NaCl-type HfC: theory against experiment

### Thermal expansion at 300 K
| source | value | notes |
|---|---|---|
| DFT (PBE) | 5.706 10⁻⁶/K | calculated |
| fully quasi-harmonic phonons in HSE06 (with r2SCAN's k-mesh correction) | 5.6 10⁻⁶/K | calculated |
| r2SCAN meta-GGA | 5.6 10⁻⁶/K | calculated |
| r2SCAN, quasi-harmonic to first order | 5.6 10⁻⁶/K | calculated |
| PET-OMAD-S (machine-learned potential) | 6.648 10⁻⁶/K | calculated |
| DFT (PBEsol) | 5.331 10⁻⁶/K | calculated |
| first-order quasi-harmonic phonons in HSE06 (with r2SCAN's k-mesh correction) | 5.5 10⁻⁶/K | calculated |
| experiment | 6.3 10⁻⁶/K | polycrystal, 298 to 1273 K |
| experiment | 6.6 10⁻⁶/K | fcc |

### Density
| source | value | notes |
|---|---|---|
| HSE06 hybrid DFT | 12.66 g/cm³ | calculated |
| DFT (PBEsol) | 12.94 g/cm³ | calculated |
| DFT (PBE) | 12.57 g/cm³ | calculated |
| r2SCAN+rVV10 | 12.74 g/cm³ | calculated |
| r2SCAN meta-GGA | 12.66 g/cm³ | calculated |
| DFT-LDA | 13.18 g/cm³ | calculated |
| experiment | 12.67 g/cm³ | fcc |

### Poisson's ratio
| source | value | notes |
|---|---|---|
| MACE-MPA-0 (machine-learned potential) | 0.212 | calculated |
| r2SCAN meta-GGA | 0.189 | calculated |
| DFT-LDA | 0.202 | calculated |
| PBE0 | 0.177 | calculated |
| r2SCAN+D3 | 0.185 | calculated |
| r2SCAN+rVV10 | 0.186 | calculated |
| vdW-DF-cx | 0.199 | calculated |
| HSE06 hybrid DFT | 0.179 | calculated |
| DFT (PBE) | 0.194 | calculated |
| B3LYP | 0.181 | calculated |
| LAK | 0.185 | calculated |
| vdW-DF3-opt2 | 0.199 | calculated |
| CHGNet 0.3.0 (machine-learned potential) | 0.333 | calculated |
| DFT (PBEsol) | 0.198 | calculated |
| experiment | 0.166 | ceramic |